Computed values

When the (100) surface of Sr3Cr2O8 [C2] (12.9 Å film) is calculated with LDA (remark: doubtful: it includes the strain energy of another functional's geometry), the surface energy is 0.96 J/m2. When orthorhombic MgZrCo(001) surface [Cmcm] (thickness t = 11.9 Å) is calculated with BEEF-vdW, the density of states within about 0.2 eV of the Fermi level is 0.877 states/eV per atom. When the (110) surface of TiCo2Si [Fm-3m] (8.0 Å film) is calculated with PET-OMat-S (machine-learned potential), the surface energy is 1.78 J/m2. We ran HSE06 on orthorhombic BaMo$_2$F$_8$ [Immm] (remark: not the ground state) and found that its theoretical band gap is 3.47 eV. When a neutral N vacancy (next to 3 Hf and 3 Ti) in Ti5Hf2C2N5 [P-1] (28-atom cell) is calculated with HISS+SOC, the density of states within about 0.4 eV of the Fermi level is 0.259 states/eV per atom. We ran HSE06 on Cl substituting for S (Cl$_{S}$) in orthorhombic Y$_2$S$_2$Se [Immm] (sublattice concentration 1/14) (remark: doubtful: it includes the strain energy of another functional's geometry) and found that its substitution energy is 0.74 eV. When monoclinic Ba$_4$PdAu(001) surface [C2/c] (thickness t = 12.7 Å) is calculated with HISS (remark: doubtful: it includes the strain energy of another functional's geometry), the surface energy is 0.31 J/m2. We ran HISS on hexagonal RuRh$_3$(0001) surface [P6$_3$/mmc] (thickness t = 6.5 Å) (remark: doubtful) and found that its density of states within about 0.2 eV of the Fermi level is 0.913 states/eV per atom. When tetragonal PdAg$_4$Zn$_5$(110) surface [P4/mmm] (thickness t = 8.8 Å) is calculated with PBEsol, the theoretical band gap is 0.00 eV. When tetragonal SrRh$_2$SiAs(100) surface [I4mm] (thickness t = 4.1 Å) is calculated with r2SCAN+D3(BJ), the surface energy is 1.57 J/m2. When BeHgS2 [I-42d] is calculated with WC, the hole mass (harmonic mean over directions) is 0.467 m_e. We ran r2SCAN on Cu substituting for Sc (Cu$_{Sc}$) (site 2 of 2) in orthorhombic scandium(III) sulfide [Fddd] (sublattice concentration 1/16) and found that its lattice constant a is 7.353 Å, its lattice constant b is 10.43 Å, its lattice constant c is 22.06 Å, its mean distance from the doped site to its 6 nearest neighbours is 2.521 Å and its change in volume per atom is -0.996 %. We ran HSE06 on tetragonal LaNiSiN(100) surface [P4/nmm] (thickness t = 7.6 Å) (remark: doubtful: it includes the strain energy of another functional's geometry) and found that its surface energy is 1.51 J/m2. When In3Ga2Te3Se2 [I4/mmm] is calculated with PBEsol, the volume is 25.5 Å³/atom. When tetragonal uranium oxysulfide [P4/nmm] is calculated with HSE06 (remark: doubtful: it includes the strain energy of another functional's geometry), the energy of formation is -2.96 eV/atom. When orthorhombic BaCuGa$_2$(001) surface [Cmcm] (thickness t = 7.1 Å) is calculated with HSE06, the work function is 3.35 eV. When neutral Zr on the Ti site (Zr$_{Ti}$) in a sheet of ZrTi$_3$Se$_8$ (36-atom supercell, referenced to the pure elements) is calculated with SCAN+rVV10 (remark: doubtful: it includes the strain energy of another functional's geometry), the defect formation energy is -0.75 eV. When orthorhombic W$_3$MoC$_4$ [Imm2] is calculated with HSE06, the theoretical band gap is 0.00 eV. When the (001) surface of ZrCoSi [Pnma] (7.0 Å film) is calculated with SG4 (remark: doubtful: it includes the strain energy of another functional's geometry), the surface energy is 2.86 J/m2. We ran PET-OMat-S (machine-learned potential) on neutral Hf on the Cu site (Hf$_{Cu}$) in tetragonal Hf$_2$Pd$_2$Cu$_2$InGa [P$\bar{4}$m2] (32-atom supercell, referenced to the pure elements) and found that its defect formation energy is 0.78 eV. When neutral Pt on the Y site (Pt$_{Y}$) in tetragonal YRhPt$_2$ [P4/mmm] (32-atom supercell, referenced to the pure elements) is calculated with r2SCAN+SOC (remark: doubtful: it includes the strain energy of another functional's geometry), the defect formation energy is 3.66 eV. We ran HSE06 on Sr substituting for La (Sr$_{La}$) in tetragonal Ca$_2$Mg$_3$La [P4/mmm] (sublattice concentration 1/4) and found that its density of states within about 0.4 eV of the Fermi level is 0.764 states/eV per atom. When the (10-10) surface of HfNi3Ge2 [P63/mmc] (10.5 Å film) is calculated with GAM, the work function is 4.49 eV. We ran HSE06 on orthorhombic Fe$_6$PdNi$_5$(010) surface [Cmmm] (thickness t = 5.3 Å) and found that its theoretical band gap is 0.00 eV. When Pb substituting for Mg (Pb$_{Mg}$) in tetragonal MgYPd$_2$ [P4/mmm] (sublattice concentration 1/8) is calculated with HSE06, the density of states within about 0.4 eV of the Fermi level is 0.352 states/eV per atom. When tetragonal YNbSi(100) surface [P4/nmm] (thickness t = 7.9 Å) is calculated with SOGGA, the work function is 3.57 eV. We ran r2SCAN on trigonal Pd$_2$Au$_7$ [P$\bar{3}$1m] and found that its density of states within about 0.4 eV of the Fermi level is 0.338 states/eV per atom. When tetragonal Pt$_5$Cu(110) surface [P4/mmm] (thickness t = 5.8 Å) is calculated with EAM (force field), the surface energy is 2.26 J/m2. We ran LDA on monoclinic Sr$_5$S$_4$Se [C2/m] (remark: doubtful) and found that its mean electron mass is 0.38 m_e. We ran r2SCAN on Br substituting for S in Cu2InAlSSe3 [P1] (1 in 4) and found that its lattice constant a is 5.652 Å, its lattice constant b is 5.674 Å, its lattice constant c is 6.964 Å, its mean distance from the doped site to its 4 nearest neighbours is 2.756 Å and its change in volume per atom is 2.915 %. We ran r2SCAN on orthorhombic Mg$_2$Zn$_5$O$_7$ [Immm] and found that its lattice constant a is 3.009 Å, its lattice constant b is 4.247 Å and its lattice constant c is 21.04 Å. We ran PET-MAD-S 1.6 (machine-learned potential) on Ba6GaBi2 [P-62m] and found that its volume is 43.5 Å³/atom.